DFT results

[HSE06 with spin-orbit coupling where it matters, at 300 K] ringwoodite (magnesium orthosilicate): density-of-states mass of the electrons in HSE06 = 0.40 mₑ
[HSE06 with spin-orbit coupling where it matters, at 300 K] barium zirconium oxide BaZr2O5 [Pnma, no. 62]: density-of-states mass of the electrons in HSE06 = 3.89 mₑ